{"compound": "ScGaAl2N4", "space_group": "Cmmm", "method": "GGA-PBEsol", "bulk modulus [GPa]": 239}
{"compound": "Sn3Si2Ge", "space_group": "No. 44", "method": "GGA-PBEsol", "lowest optical phonon at the zone centre (negative if imaginary) [cm⁻¹]": 57.05}
{"compound": "Zn2ScGa3O8", "space_group": "No. 166", "method": "SevenNet-0 (machine-learned potential)", "volume [Å³ per atom]": 11.2}
{"compound": "YRhC2", "space_group": "No. 38", "system": "-2% uniaxial strain parallel to [010]", "method": "HSE06", "volume [Å³ per atom]": 13.2}
{"compound": "cubic indium(III) phosphide", "space_group": "No. 216", "system": "+3.6% [001]/[110] shear strain", "method": "HSEsol", "calculated smallest direct gap [eV]": 1.311, "energy relative to the unstrained cell [meV/atom]": 4.918, "shear stress [GPa]": 1.747, "experiment": "unstrained InP (sphalerite, F-43m): band gap 1.35 eV (at Γ)"}
{"compound": "CsCdP", "space_group": "No. 194", "method": "vdW-DF", "lowest optical phonon at the zone centre (negative if imaginary) [cm⁻¹]": 41.22}
{"compound": "TaW2C2", "space_group": "No. 12", "method": "HISS", "density of states within about 0.4 eV of the Fermi level [states/eV per atom]": 0.290}
{"compound": "CsAgPo", "space_group": "No. 129", "method": "HSE06", "lattice constant a [Å]": 5.197, "lattice constant c [Å]": 8.630, "density [g/cm³]": 6.407, "mean distance to the nearest neighbour [Å]": 3.308, "shortest distance from Ag to its first shell of neighbours [Å]": 3.044, "longest distance from Ag to its first shell of neighbours [Å]": 3.044}
{"compound": "MgSc2Zn", "space_group": "No. 225", "method": "SevenNet-l3i5 (machine-learned potential)", "longitudinal speed of sound in a polycrystal [km/s]": 4.643, "transverse speed of sound in a polycrystal [km/s]": 2.159, "elastic Debye temperature [K]": 263.0}
{"compound": "SrInAlTeSe3", "space_group": "No. 39", "method": "r²SCAN", "lowest optical phonon at the zone centre (negative if imaginary) [cm⁻¹]": 47.58, "mean electronic relative permittivity": 5.882, "long-wavelength refractive index (mean over directions)": 2.425}
{"compound": "Ag2Cd2I5Cl", "space_group": "No. 8", "method": "r²SCAN", "mean electronic relative permittivity": 4.329, "long-wavelength refractive index (mean over directions)": 2.081}
{"compound": "RuRh3", "space_group": "No. 123", "method": "GGA-PBEsol", "resistivity at 300 K [μΩ cm]": 6.9}